Calculated properties

| formula | symmetry | functional | result |
|---|---|---|---|
| TiPtZn2 | No. 11 | DFT-r2SCAN | average Bader charge of Ti 1.50 e; average Bader charge of Pt -1.56 e; average Bader charge of Zn 0.03 e |
| Zr3Cu3Al2 | No. 193 | DFT-r2SCAN | volume-normalized absorption cross section of a small nanosphere in water (400–700 nm) 14 μm²/μm³; volume-normalized absorption cross section of a small nanosphere in water (700–1350 nm) 3.8 μm²/μm³ |
| LaAgSnSe3 | No. 62 | r2SCAN+rVV10 | per-atom electron population of the occupied Ag(4d) states 9.8; centre of gravity of the occupied Ag 4d states with respect to the top of the valence band -4.18 eV; per-atom electron population of the occupied La(5d) states 1.8; per-atom electron population of the occupied La(4f) states 0.2; centre of gravity of the occupied La 4f states with respect to the top of the valence band -1.52 eV; per-atom electron population of the occupied Sn(5s) states 1.9 |
| Mg6GaAl2 | No. 15 | DFT-r2SCAN | Al quadrupolar coupling constant CQ (absolute value) 2.89 MHz; highest nuclear quadrupole resonance frequency of aluminum 0.803 MHz |
| ordered Cs1.5Rb0.5CdH4 | No. 164 | DFT-r2SCAN | valence-band separation Ev1 − Ev2 0.24 eV |
| Sc2Rh5AlB2 | No. 127 | DFT-r2SCAN | reflection dip wavelength λ_dip 410 nm; dip reflectance 41 % |
| Sr2N2Cl | No. 15 | r2SCAN shifted to the HSE06 gap | direct absorption onset at α = 10 μm⁻¹ 1.27 eV; ideal solar cell efficiency η (thickness L = 0.5 μm, direct absorption) 25.7 % |
| BaSrAg | No. 12 | DFT-r2SCAN | cell volume per atom 43.3 A^3/atom |